Calculated properties

Formula  Space group  Case  Functional  E_vac − E_F [eV]
μ-Ta6Ni7  -  (10-11) facet, film 8.2 angstroms in thickness  HISS  4.32
SrCaAuAl  Amm2, No. 38  (110) facet, film 7.8 angstroms in thickness  DFT (PBEsol)  3.16